First-principles data

Pt2B2O (I4/mmm), (001) surface; PBE; surface energy: 1.3 J/m²
Pd2Pt2SeS3 (P-4m2), (100) surface; r2SCAN+rVV10; surface energy: 1.1 J/m²
La2AgAu (211) surface (Fm-3m); PBE; surface energy: 0.8 J/m²
DyPdAuSi2 (101) surface (I-4m2); r²SCAN; surface energy: 1.5 J/m²
ordered Mg1.5Hg0.5Pd (001) surface (P4/mmm); r²SCAN; surface energy: 0.8 J/m²
ZrGa2 (100) surface (Cmmm); r²SCAN; surface energy: 1.2 J/m²
SmCoO3 (Pnma), (012) surface, no spin; r²SCAN; surface energy: 2.0 J/m²
ordered Cd0.5Zn0.5O (112) surface (I-42d); r2SCAN+rVV10; surface energy: 1.4 J/m²